Simulation summary

*CH3C(CH2)C(CH2)(CH3)O + *O → *CH3C(CH)C(CH2)(CH3)O + *OH on Ru(0001)
functional: RPBE//rev-vdW-DF2
energy barrier measured from the isolated adsorbed reactants: 1.56 eV